Computed values

PBEsol gives tetragonal LiMgInSn (space group P4mm, #99) a net magnetization of 0.0 μB per atom.